DFT results

crystal	space group	functional	energy by which the lowest direct gap exceeds the band gap with the DD-r2SCANH functional [eV]
MoCrK6O7F4	P3m1	DD-r2SCANH with spin-orbit coupling	0.00